{"formula": "AlH2 adsorbed on Mo(110)", "xc": "rev-vdW-DF2", "remark": "some starts fell apart, so it may be short-lived", "Bader charge on the adsorbate (net) [e]": 0.06, "adsorption-induced work function shift Δφ for a surface area of 1.12 nm² per adsorbate [eV]": 0.16, "highest harmonic wavenumber of the adsorbate [1/cm]": 1866}
{"formula": "cleavage of the Ge–Ge bond in the Ge cluster model GeHF2-GeH3 by aqueous HF2⁻", "case": "3 further explicit waters, etchant at 1 mol/L, associative path", "xc": "ωB97M-V/SMD//B3LYP-D4", "remark": "this method missed its lab check", "electronic energy of the entrance-channel complex relative to the separated-reactant asymptote [kJ/mol]": -36.1, "ΔEel (separated reactants → INT1 adduct) [kJ/mol]": -53.4, "electronic energy of the second transition state relative to the separated reactants (Ge-F forms and 2 H transfers) [kJ/mol]": 0.1, "ΔEel(separated reactants → adduct IM2) [kJ/mol]": -3.0, "electronic energy of the third transition state relative to the separated reactants (Ge-Ge breaks) [kJ/mol]": 70.2, "electronic energy of the third intermediate relative to the separated reactants (with the bond broken and a new group on the center) [kJ/mol]": 52.5}
{"formula": "gaseous CH2CNH", "case": "10 Pa in 100 Pa of N2", "xc": "unimolecular rate theory on CCSD(T)//PBE0-D3(BJ)", "remark": "the same calculation in ωB97M-V missed its lab check on main-group rates; faster routes may be missing", "common logarithm of the upper bound to the total one-step unimolecular thermal decomposition rate in s⁻¹ at 100 °C": -25.5, "common logarithm of the upper bound to the total one-step unimolecular thermal decomposition rate in s⁻¹ at 200 °C": -17.3, "common logarithm of the upper bound to the total one-step unimolecular thermal decomposition rate in s⁻¹ at 300 °C": -11.9, "common logarithm of the upper bound to the total one-step unimolecular thermal decomposition rate in s⁻¹ at 400 °C": -8.3, "lower bound on the temperature at which the total one-step unimolecular decomposition rate reaches 0.01 s⁻¹ [°C]": 695}
{"formula": "gas-phase dissociative electron attachment e⁻ + InCl2(OtBu) → InCl2 + OtBu⁻", "xc": "r2SCAN-D4//ωB97X-D3(BJ)", "remark": "not checked against measurements", "Eth (thermochemical, 0 K) [eV]": 1.12}